Calculated properties

When the first transition state in the aqueous cleavage of the Y-O bond of Y(OH)F(H2O)-OY(OH)2(H2O) (a cluster model of Y2O3) by F⁻ (3 further explicit waters, etchant at 1 mol/L, a path on which the metal first binds the new group; at this point: Y-F forms) is calculated with ωB97M-V/SMD//B3LYP-D4, the Y-O Wiberg bond order (bond to the leaving group) is 0.41 and the Y-F Wiberg bond order (forming bond) is 0.11. We ran HSE06 on r²SCAN geometries on a Ga atom (bonded to 4 O; 3.09 Å from the defect) at an O vacancy (charge +2; the missing O was bonded to 1 Ga and 3 Zn; nearest metals Zn at 2.0 Å, Zn at 2.4 Å, Zn at 2.6 Å, Ga at 2.6 Å and Zn at 3.0 Å) in amorphous gallium-zinc oxide (1:5 Ga:Zn) (remark: such values missed their lab check; a learned potential made the glass) and found that its quadrupole coupling C_Q of ⁷¹Ga is -8.9 MHz. We ran r²SCAN on r²SCAN+rVV10 geometries on a surface O atom (bonded to H and Al, and to Zr of the adsorbate; donating an H bond to O; level with the adsorbate-free surface's top heavy atom; one of 3 alike) beside intact adsorbed ZrCl4 on AlN(0001) with three OH and one H₂O per four outermost Al atoms, one on each (θ = 1.00 nm⁻²) (remark: the slab has an unscreened polarization field; the surface is metastable, as it has a lower form; partly dissociated, with a bond stretched by over 18%; a bond of the surface opens) and found that its Bader charge of O (ground state) is -1.46 e, its Bader charge of O (with the core hole, counting its charge) is -0.89 e and its range of the initial-state O 1s shifts over the like atoms (highest less lowest) is 0.26 eV. When a single W adatom on W(110) with Ag in a quarter of its top layer is calculated with DFT (PBEsol) (remark: the same calculation in r2SCAN+rVV10 missed its lab check on metal adatoms; the added element's arrangement is assumed), the adsorption energy from the free atom (negative if bound) is -7.730 eV.